Simulation summary

an SnS-type monolayer of GeSe, uniform polarization reversal at fixed lattice, s is the path length over all atoms; r2SCAN+rVV10 (remark: not checked against measurements; the gap closes away from the polar form, so it's sensitive to the k-mesh); energy difference ΔE from the initial state, evaluated at s = 0.16 Å: 41.5 meV per 4-atom cell; energy difference ΔE from the initial state, evaluated at s = 0.37 Å: 244.2 meV per 4-atom cell; energy difference ΔE from the initial state, evaluated at s = 0.6 Å: 391.9 meV per 4-atom cell; energy difference ΔE from the initial state, evaluated at s = 0.91 Å: 247.1 meV per 4-atom cell; energy difference ΔE from the initial state, evaluated at s = 1.12 Å: 221.8 meV per 4-atom cell